DFT results

Zr4MgSn (I422) (on the lattice of Zr4AlSn) was studied in rev-vdW-DF2, where its density of states within about 0.2 eV of the Fermi energy equals 1.018 states/eV per atom. TiPdCuIn (F-43m, no. 216) was studied in DFT-PBEsol, where its min. optical phonon freq. at Γ (imag. as negative) equals 115.4 cm⁻¹, its electron-phonon coupling strength λ equals 0.436 and its 300 K electron mean free path equals 3.417 nm. Within DFT-PBEsol, Zr8Co2NiPd (P422, no. 89) is found to have a density of states within about 0.4 eV of the Fermi energy of 1.198 states/eV per atom, an arithmetic mean of the Voigt and Reuss shear moduli of 25.74 GPa, a VRH Young's modulus of 72.52 GPa, a highest zone-center phonon frequency of the computed cell of 221.3 cm⁻¹, an energy relative to the composition-weighted average of Zr4CoNi and Zr4CoPd in their I422 forms of -3.665 meV per atom and a ν_H of 0.408. Be4SO7 (F-43m, no. 216) was studied in DFT (LDA) (remark: doubtful), where its direction-averaged hole mass m_h (harmonic mean) equals 1.371 m₀.